LaHfNbO5 (space group Pca2_1, no. 29) by r²SCAN => atomic volume 13.6 Å3/atom
In2HfGeTe6 (space group P-3, no. 147) by r2SCAN+rVV10 => atomic volume 32.3 Å3/atom
SnTaO4 (space group P2/c) by r2SCAN+rVV10 => atomic volume 12.7 Å3/atom
Ge2WO5 (space group P-1, no. 2) by r²SCAN => atomic volume 12.1 Å3/atom
AgAsSe3 (space group P21/c) by r2SCAN+rVV10 => atomic volume 24.1 Å3/atom
Y2Co2Se5 (space group P-4m2) by r2SCAN+rVV10 => atomic volume 23.3 Å3/atom
Sn2Nb2O5 (space group Pma2) by r2SCAN+rVV10 => atomic volume 14.0 Å3/atom
NiAlGe (space group F-43m, no. 216), without spin polarization by r²SCAN => atomic volume 14.6 Å3/atom
Sc2Ni2Si3 (space group Cmcm), no spin by r²SCAN => atomic volume 14.6 Å3/atom
CuC5 (space group P-3m1) by r2SCAN+rVV10 => atomic volume 9.2 Å3/atom
Li2FeF4 (space group I4/m, no. 87) by r2SCAN+U => atomic volume 14.1 Å3/atom
Ga5BiP4 (space group P2_1, no. 4) by r2SCAN+rVV10 => atomic volume 21.9 Å3/atom
Mn2N (space group P4_2/mnm, no. 136) by r²SCAN => atomic volume 11.4 Å3/atom
Ni2PdF6 (space group P42/mnm) by r2SCAN+U => atomic volume 12.1 Å3/atom
AgC2Sb (space group C2/m, no. 12) by r2SCAN+rVV10 => atomic volume 16.4 Å3/atom
AuGeNbO5 (space group R-3m, no. 166) by r²SCAN => atomic volume 13.0 Å3/atom